Calculations on the band of the bend of OH bonded to Si (mixed with the Si-O stretch of OH bonded to Si; 3 modes per cell) at the reacting site after the step O-H* + O-HfBr3* → (O)2HfBr2* + HBr (earlier: HfBr4 binds at O-H and loses Br as HBr) on a-SiO$_2$ (4.1 OH/nm²) (A$_{cell}$ = 1.5 nm²) with r²SCAN+rVV10 (remark: such values missed their lab check in r2SCAN+rVV10; one small patch, and a learned potential made the glass; the product may have lower forms; less sure, as it couples to atoms that were held) yield an intensity-weighted ⟨ν̃_harm⟩ of 883 cm^-1. With DFT-r2SCAN, we obtain for Sn on Hf's site in HfC (space group Fm-3m) (rich limits set by the pure elements or spontaneous vacancies, ignoring other compounds) (remark: not checked against measurements) a solution energy of Sn under Hf-rich conditions, relative to bulk Sn of 5.23 eV and a solution energy of Sn under C-rich conditions, relative to bulk Sn of 3.78 eV. Calculations on an O atom (bonded to 3 In; 3.55 Å from the defect) at interstitial H (charge -1; as H on metal; nearest metals In at 1.8 Å, In at 1.8 Å, In at 3.2 Å, In at 3.5 Å and In at 3.6 Å) in amorphous In-Zn-O with In:Zn = 2:1 with LAK on r²SCAN geometries (remark: such values missed their lab check; a learned potential made the glass; usually not the lowest form at this charge; includes a lasting rearrangement of the glass) yield an electric quadrupole coupling constant C_Q of the O-17 nucleus of 5.48 MHz. Calculations on a C atom (bonded to 3 C, and to O of the surface) of intact adsorbed (1,3-cyclohexadiene)(methylcyclopentadienyl)iridium on Ir(111) slab with a p(2×2) array of O adatoms in threefold fcc positions (¼ monolayer) (surface concentration Γ = 0.98 nm⁻²) with r²SCAN ΔSCF on r²SCAN+rVV10 geometries (remark: not checked against measurements; partly dissociated, with a bond stretched by over 18%; a bond of the surface opens) yield a core-level C 1s binding-energy shift (relative to C bonded to 3 C and Ir in gaseous Ir(MeCp)(chd), after adding the adsorbate-free surface's work function) of 0.66 eV, an initial-state part of the C 1s shift (relative to C bonded to 3 C and Ir in gaseous Ir(MeCp)(chd), after adding the adsorbate-free surface's work function) of 2.41 eV and a final-state (screening) part of the C 1s shift (relative to C bonded to 3 C and Ir in gaseous Ir(MeCp)(chd), after adding the adsorbate-free surface's work function) of -1.75 eV. Calculations on solute Ir atoms in ruthenium monosilicide (space group Pm$\bar{3}$m, No. 221) (element-rich limits at μ$_i$ = μ$_i$(pure element) or where a vacancy formation energy reaches zero, other compounds neglected) with DFT-r2SCAN (remark: this method missed its lab check; this route is in doubt) yield an activation energy for Ru-vacancy-mediated diffusion at equilibrium under Ru-rich conditions, referenced to the most stable site of 4.85 eV, a Ru-rich equilibrium activation enthalpy of diffusion via V_Si, with its most stable site as the zero of energy of 5.00 eV, a Si-rich equilibrium activation enthalpy of diffusion via V_Ru, with its most stable site as the zero of energy of 4.58 eV and an activation energy for Si-vacancy-mediated diffusion at equilibrium under Si-rich conditions, referenced to the most stable site of 5.81 eV. With LAK ΔSCF on r²SCAN geometries, we obtain for a Zn atom (neighbours O at 1.95, 1.96, 2.04 and 2.10 Å; nearest metal Zn at 2.89 Å; 2.23 Å from the defect) at an O vacancy (charge +2; the missing O was bonded to 1 In, 1 Ga and 2 Zn; nearest metals Zn at 2.2 Å, Zn at 2.4 Å, Ga at 2.5 Å, In at 2.6 Å and Ga at 3.5 Å) in non-crystalline InGaZnO$_4$ (remark: not checked against measurements; a learned potential made the glass; without the cell's charged background, about 0.2 eV higher per unit of positive charge) a XPS chemical shift ΔE$_b$ of the Zn 2p level relative to its mean in the defect-free film of 0.54 eV. With DFT-r2SCAN, we obtain for (111) cleavage with Co replacing Rh atoms at the fracture plane in elemental rhodium (space group Fm$\bar{3}$m, No. 225) (4.0 Co atoms/nm² (1 per 4 primitive surface cells), charge-neutral supercell, cleaved between atomic layers 2.19 Å apart) (remark: r2SCAN probably overstates the clean faces' magnetism) an unrelaxed separation energy at an opening displacement of 0.25 Å of 0.447 J/m2, an unrelaxed separation energy at an opening displacement of 0.45 Å of 1.088 J/m2, an unrelaxed separation energy at an opening displacement of 0.65 Å of 1.760 J/m2, an unrelaxed separation energy at an opening displacement of 0.9 Å of 2.465 J/m2, an unrelaxed separation energy at an opening displacement of 1.4 Å of 3.498 J/m2 and an unrelaxed separation energy at an opening displacement of 2.2 Å of 4.222 J/m2. Calculations on interstitial Ir in α-Al2O3 (space group R-3c) (charge +2, spin 1/2, about Ci symmetry) with PBEsol on HSE06 geometries yield a combined contribution of all aluminum atoms to the net spin magnetisation of 0.01 electrons, a combined contribution of all iridium atoms to the net spin magnetisation of 0.61 electrons and a combined contribution of all oxygen atoms to the net spin magnetisation of 0.38 electrons. With DFT-HSE06, we obtain for Vac$_{Ti}$ in rutile titanium(IV) oxide (space group P4$_2$/mnm, No. 136) (spin magnetic moments of 1 and 0 μB in charge states -3 and -4, respectively) (remark: one charge is never the lowest (negative U); an unsure charge correction; depends on the cell's size; the host itself traps this carrier about as well) a (-3/-4) thermodynamic transition level above the valence band edge of 0.31 eV and a (-3/-4) thermodynamic transition level below the conduction band edge of 3.11 eV. Calculations on a Si atom (bonded to 3 O and C) of intact adsorbed Si(nPr)(OMe)3 on adsorbate-free Ru(0001) (surface concentration Γ = 0.63 nm⁻²) with RPBE ΔSCF on r²SCAN+rVV10 geometries (remark: its lab check passed, but had no case like this) yield a Si 2p3/2 binding energy (referenced to the Fermi level, calibrated to one measured line) of 102.42 eV. Calculations on the reaction AlMe2(OiPr) → AlMe(OiPr)* + Me* (dissociative adsorption) on clean m-HfO$_2$($\bar{1}$11) (lateral cell size 1.31 nm²) with r²SCAN+rVV10 (remark: not checked against measurements) yield an adsorption energy E$_{ads}$ of the reactant (negative = exothermic) of -3.50 eV and an energy change on forming the product from the separated reactants of -3.19 eV. Calculations on Ga replacing Hf near the interface of an amorphous HfO$_2$ layer on amorphous In$_3$GaZn$_2$O$_8$ (within a-HfO$_2$, 2.0 Å beyond interface 2, first shell of 7 O) with HISS (remark: one site in one model; a metastable level in HSE06; the same calculation in HSE06 missed its lab check) yield a defect level (0/-1) above E$_V$ of a-In$_3$GaZn$_2$O$_8$ of 1.34 eV. With DFT-r2SCAN, we obtain for an O atom (bonded to 3 In; 2.45 Å from the defect) at an O vacancy holding one H (charge -1; as H on metal; the missing O was bonded to 3 In; nearest metals In at 1.4 Å, In at 2.2 Å, In at 2.6 Å, In at 3.6 Å and Ga at 3.8 Å) in amorphous In-Ga-Zn oxide (In:Ga:Zn = 4:1:1) (remark: such values missed their lab check; a learned potential made the glass; metals trap two of the electrons, and in HSE06 such forms are almost never as stable as charge +1; includes a lasting rearrangement of the glass) an electric quadrupole coupling constant C_Q of the O-17 nucleus of 3.60 MHz and an asymmetry parameter of the nuclear quadrupole interaction of 0.59. Calculations on Al(CH3)3 adsorbed on Mo(321) precovered with 3.6 N(CH3)2 per nm² (1.11 nm² cell) with rev-vdW-DF2 (remark: the layer rearranges into a higher form than its reference, and a lower one may exist; an adsorbed state may be short-lived; it may split as it lands) yield a shortest Al-Mo distance (adsorbate Al, surface Mo) of 2.73 angstrom, a shortest C-Mo distance (adsorbate C, surface Mo) of 2.28 angstrom, a shortest H-Mo distance (adsorbate H, surface Mo) of 2.12 angstrom and a maximum Al-C bond length within the adsorbate of 2.24 angstrom. With DFT-r2SCAN, we obtain for the Al$_{Sc}$–F$_{O}$ pair in cubic scandium sesquioxide (space group Ia$\bar{3}$, No. 206) (charge state -1, C1 symmetry) a ⟨d(Al–O)⟩ (defect Al, 2 neighbors, 80-site cell, 1 k-point) of 1.904 angstrom, a defect bond length d_F-Al from a single-k-point calculation in the 80-site supercell of 1.950 angstrom and a net μ$_{spin}$ of 0 μ_B. With rev-vdW-DF2, we obtain for the dissociation of adsorbed CF$_3$ into adsorbed CF$_2$ and F on Pt(111) (remark: not checked against measurements) a reaction energy for separately adsorbed reactants and products of 0.65 eV.